## interstitial W inside the layer in free-standing monolayer WS2 (2H) under 2% biaxial compression
HSE06 results
remark: the same atoms are lower as another defect; such sites, shapes and spins missed their lab check
net spin moment (charge +1): 1 μB
net spin moment (charge 0): 0.0 μB
net spin moment (charge -1): 1 μB

## Si dangling bond (backed by two Si and one O) near the interface of SiO2 on Si(001) under 1.5% biaxial tension, 0.8 Å into the Si from interface 2
HSE06 results
remark: one site in one model
net spin moment (charge state +1): 0.00 μB
length of the Si atom's shortest bond, to O (charge state +1): 1.592 Å
intrinsic atomic orbital (IAO) charge of the Si atom (charge state +1): 0.88 e

## Ga vacancy near the interface of Al2O3 on GaN(0001), 1.6 Å into the GaN from interface 2, the N face, (000-1), of GaN against Al2O3, at a site bonded to 4 N
HSE06 results
remark: one site in one model; the defect moves or rebonds away from this site
net spin moment (charge state +1): 0.00 μB
shortest distance across the vacancy, N-N (charge state +1): 1.13 Å

## H interstitial close to the Si(001)/Si3N4 interface, 2.1 Å into the Si from interface 1, bonded to 1 Si at charge +1, bonded to 1 Si at charge -1
HSE06 results
remark: one site in one model; its depth differs with its charge
net spin moment (charge state +1): 0.00 μB
length of the H atom's shortest bond, to Si (charge state +1): 1.517 Å
intrinsic atomic orbital (IAO) charge of the H atom (charge state +1): -0.12 e

## an O vacancy near the interface of SiO2 on the polar faces of 4H-SiC, 5.0 Å into the amorphous SiO2 from interface 1, the Si face, (0001), of 4H-SiC against SiO2, at a site bonded to 2 Si
HSE06 results
remark: one site in one model
net spin moment (charge state 0): 0.00 μB
shortest distance across the vacancy, Si-Si (charge state 0): 2.59 Å

## H_i near the a-HfO2/a-InGaZnO4 interface, 1.0 Å into the amorphous InGaZnO4 from interface 1, bonded to 1 O at charge +1, bonded to 1 In + 1 Zn at charge -1
HSE06 results
remark: one site in one model
net spin moment (charge state -1): 0.00 μB
length of the H atom's shortest bond, to Zn (charge state -1): 1.723 Å
intrinsic atomic orbital (IAO) charge of the H atom (charge state -1): -0.34 e

## an N vacancy near the interface of Si3N4 on the polar faces of Al0.25Ga0.75N, 0.8 Å into the Al0.25Ga0.75N from interface 2, the N face, (000-1), of Al0.25Ga0.75N against Si3N4, at a site bonded to 3 Ga + 1 Si
HSE06 results
remark: one site in one model
net spin moment (charge state +1): 0.00 μB
shortest distance across the vacancy, Si-Ga (charge state +1): 2.84 Å

## O on N's site beside a vacancy of N in free-standing monolayer h-BN
HSE06 results
remark: such sites, shapes and spins missed their lab check
net spin moment (charge 0): 0.0 μB
distance from the O atom to its nearest neighbour, B (charge 0): 1.36 Å
Bader charge of the O atom (charge 0): -1.63 e
net spin moment (charge -1): 1 μB
distance from the O atom to its nearest neighbour, B (charge -1): 1.37 Å
Bader charge of the O atom (charge -1): -1.63 e